According to DFT (r2SCAN), a neutral Al vacancy (V(Al)) in MgNiAl4 (Pmma) (site 2f at 0.25 0.5 0.06, Al-rich) has an unrelaxed formation energy E_f of 1.37 eV and a total magnetic moment change ΔM of 0.0 μ_B. At the r2SCAN+rVV10 with HSE06 band edges level, substitutional Pm on the Cd site (Pm(Cd)) in AgCuCdSiTe4 (I-4) (in the growth that favours it most) shows a formation energy (charge +1, Fermi level at VBM) of 1.34 eV and a formation energy (charge 0, Fermi level at VBM) of 2.46 eV. At the hybrid DFT (HSE06) level, F on Se's site in Cu2ZnSiSe2S2 (C2) shows a (+/-) CTL above the VBM of 1.71 eV and a (+/-) CTL below the CBM of 0.35 eV. According to hybrid DFT (HSE06), N on S's site in Sr2Bi2O2S3 (C2/m) (site 4i at 0.37 0 0.29) has a (0/-) CTL above the VBM of 0.34 eV and a (0/-) CTL below the CBM of 1.74 eV. At the r2SCAN with HSE06 band edges level, Ti on Li's site in ferroelectric LiNbO3 (R3c) (remark: further charges may be stable) shows a (3+/2+) CTL above the VBM of 3.91 eV and a (3+/2+) CTL below the CBM of 1.12 eV. At the r2SCAN with HSE06 band edges level, substitutional Al on the Be site (Al(Be)) in HgBeS2 (Pna21) (in the growth that favours it most) shows an energy of defect formation with the Fermi level at the gap centre of -0.14 eV. According to DFT (r2SCAN), the (100) surface of ThRh4B4 (P42/nmc) (ending in half a plane of Rh over B) has a directionally averaged tensile surface stress of 1.5 N/m. At the DFT (r2SCAN) level, the (0001) facet of Fe2Co3Ge (P-3m1) (terminated by half a plane of Ge, with Co beneath) shows a work function of 4.6 eV.